crystal; space group; system; theory; remark; substitutional energy [eV]
Cu4Sc3Si4; C2/m; Ge_Si (3-fold site), 1 out of 12; HSE; -; 0.02
In2Te5; P1; C_In (site 2 of 2), 1 out of 8; HSE06+D3(BJ); doubtful: it includes the strain energy of another functional's geometry; 5.30
Zr5Si3; P-31m; Ge_Si, 1 out of 18; MS-B86bl; doubtful: it includes the strain energy of another functional's geometry; -0.12
La2AgZn4Ge3; C222; In substituting for Ge (4-fold site), 1 in 9; r²SCAN; -; -0.01
Ni3PdCa2As4; P-4m2; In_Pd, 1 out of 4; GGA-PBEsol; -; 1.21
A15 Nb3Ge; -; Zn_Nb, 1 out of 24; r2SCAN+SOC; -; 0.40
Au2InSn3; P-6m2; Sb substituting for Sn (site 4 of 4), 1 in 18; DFT-LDA; doubtful: it includes the strain energy of another functional's geometry; 0.26
FeRuSrO6; P312; Mn_Fe, 1 out of 6; r2SCAN+rVV10; -; -1.67
PbHgSr; Cmc21; Ta_Sr, 1 out of 8; SevenNet-l3i5 (machine-learned potential); -; 4.10
AlB2-type HfB2; -; Na_Hf, 1 out of 8; GGA-PBEsol; -; 4.88
Ir7Mn4Ge6; Im-3m; Ag_Ir (6-fold site), 1 out of 14; rev-vdW-DF2; "not the ground state; doubtful: it includes the strain energy of another functional's geometry"; 2.20
GeS2; Fdd2; Sn_Ge (site 1 of 2), 1 out of 12; MACE-MPA-0 (machine-learned potential); -; -0.04